Calculated properties

| crystal | space group | system | lab value | functional | result |
|---|---|---|---|---|---|
| hexagonal Al<sub>2</sub>SeS | P-6m2, hexagonal | -2.4% biaxial strain in the (0001) plane | - | PBE+D3(BJ) | V/N 22.1 Å³ per atom |
| monoclinic S | C2/m, monoclinic | - | S (orthorhombic, Fddd): density = 2.1 g/cm³ | PBEsol | D<sub>calc</sub> 3.162 g/cm^3; mean nearest-neighbour distance 2.366 angstrom; lattice parameter a 6.238 angstrom; b-axis length 3.447 angstrom; c-axis length 4.704 angstrom; β angle of the conventional unit cell 93.20 deg |
| orthorhombic Zn<sub>3</sub>Pt<sub>3</sub>Si<sub>2</sub> | Pmmm, orthorhombic | - | - | MACE-MPA-0 (machine-learned potential) | lowest Γ-point phonon frequency excluding acoustic modes (imaginary reported as negative) -48.02 cm^-1 |
| rhombohedral HfWCSi | R3m, rhombohedral | - | - | r2SCAN | lattice parameter a 3.244 angstrom; c-axis length 18.74 angstrom; D<sub>calc</sub> 11.74 g/cm^3; mean nearest-neighbour distance 2.290 angstrom; shortest bond length from W to its first coordination sphere 2.161 angstrom; first-shell W bond distance (max.) 2.161 angstrom |